Computed values

We ran DFT (r2SCAN) on VAgAu2 (P4/mmm) and found that its interband ε<sub>2</sub> at 3 eV is 8.0 and its interband ε<sub>2</sub> at 5 eV is 5.4.
When Nb<sub>3</sub>Ir<sub>4</sub>Zn intermetallic (P4/mmm) is calculated with DFT (r2SCAN), the interband ε<sub>2</sub> at 3 eV is 22 and the interband ε<sub>2</sub> at 5 eV is 13.